DFT results

Crystal & Case & Theory & Remark & Transition state energy with respect to the isolated reactants [eV] & ΔE‡_rev (adsorbed products) [eV] \\
\hline
alpha-cristobalite SiO2 (101) surface, single silanol coverage 4.9 /nm² & reaction O-Sn(NMe2)3* + OH → O-Sn(NMe2)2(OH)* + NMe2 (ligand's substitution by a radical; following O-H* + Sn(NMe2)4 → O-Sn(NMe2)3* + HNMe2; the grafted Sn is bonded to one O of the surface), slab model with a 1.63 nm² lateral cell & ωB97M-V//r2SCAN+rVV10 with a CCSD(T) cluster correction & not checked against measurements; the saddle may be that of another motion & -1.64 & 0.16 \\